Within r²SCAN, the (11-20) surface plane of RbCoBiCl<sub>6</sub> (P312, No. 149) (13.4 Å thin film) is found to have a maximum atom-resolved spin moment of 2.642 μB.
Within HSE, the (0001) surface plane of La<sub>3</sub>Co<sub>3</sub>Bi (P6<sub>3</sub>/m, No. 176) (6.3 Å thin film) is found to have a maximum atom-resolved spin moment of 1.284 μB.
Cr<sub>2</sub>AlInSe<sub>6</sub> (Cm, No. 8) was studied in vdW-DF-cx, where its maximum atom-resolved spin moment equals 3.028 μB.
Within r2SCAN+D3(BJ), the point defect Re<sub>Ti</sub> in TiS<sub>3</sub> (P2<sub>1</sub>/m, No. 11) (1 out of 8) is found to have a maximum atom-resolved spin moment of 0.188 μB.
CuHgF<sub>5</sub> (P-1, No. 2) was studied in LDA (remark: doubtful: the run may have ended in a false, metastable or unconverged electronic or spin state), where its maximum atom-resolved spin moment equals 0.000 μB.
Within r²SCAN, the (100) surface plane of Rb<sub>2</sub>VCl<sub>3</sub>F (Immm, No. 71) (4.2 Å thin film) (remark: not the ground state) is found to have a maximum atom-resolved spin moment of 2.280 μB.
CuSeO<sub>4</sub> (C2/c, No. 15) was studied in TASK, where its maximum atom-resolved spin moment equals 0.674 μB. In the lab, CuSeO4 (Pnma) shows an ordered moment of 0.9 μB (for Cu, 7.2 K).
Mn4Ag3AuCu4Al4 (P-43m) was studied in GGA-PBEsol, where its maximum atom-resolved spin moment equals 3.528 μB, its magnetocrystalline anisotropy energy (positive for an easy axis) equals 0.000 meV atom⁻¹, its magneto-crystalline anisotropy energy (MAE) per volume (positive values favour an easy axis) equals 0.000 MJ/m³, its orbital moment of the most magnetic element equals 0.004 μB and its MnAuCuAl–MnAgCuAl mixing energy (F-43m endmembers as reference) equals 1.250 meV atom⁻¹.
Within r2SCAN0, SrFe<sub>2</sub>O<sub>6</sub> (P-31m, No. 162) is found to have a maximum atom-resolved spin moment of 3.034 μB.
The (11-20) surface of CsTmS2 (R-3m) (4.0 Å film) was studied in HSE, where its maximum atom-resolved spin moment equals 1.959 μB.
Within GGA-PBEsol, trigonal strontium manganese chromium oxide SrMnCr₂O₈ (P3̄) (remark: not the ground state) is found to have a maximum atom-resolved spin moment of 3.753 μB.
Within r2SCAN+rVV10, AgCuF<sub>6</sub> (R-3, No. 148) is found to have a maximum atom-resolved spin moment of 1.070 μB.
Within PBEsol+SOC, LaMoO<sub>4</sub> (I4<sub>1</sub>/amd, No. 141) is found to have a maximum atom-resolved spin moment of 0.655 μB and a max. abs. orbital moment on a single atom of 0.085 μB.
CrHfCN (Cm, No. 8) was studied in r²SCAN, where its maximum atom-resolved spin moment equals 2.386 μB.
Within r²SCAN, the (110) surface plane of TiMnPtAl (F-43m, No. 216) (4.2 Å thin film) (remark: doubtful) is found to have a maximum atom-resolved spin moment of 3.745 μB.
A (10-10) film of Fe6Co5Ni (about 10 Å thick ({211} on the underlying cubic axes), with Ru for the outermost Fe) was studied in HSE12s, where its maximum atom-resolved spin moment equals 3.533 μB.